{"formula": "Ruddlesden-Popper-type Sr3Zr2O7", "case": "(001) film at 0% biaxial strain, space group Cmc21", "xc": "PBEsol", "remark": "not checked against measurements", "lowest zone-center optical phonon frequency of the 24-atom cell without LO-TO splitting [cm-1]": 83, "Gamma-point frequency of the top optical branch (24-atom cell, nonanalytic term omitted) [cm-1]": 766}